r2SCAN gives Al5 Ti3 in P4/mmm an electronic DOS in a window of about ±0.2 eV centered on the Fermi energy of 0.612 states/eV per atom. rVV10 gives In4 S1 Se3 in R3m an elastic stiffness c44 of 10.04 GPa and a ν_VRH of 0.286.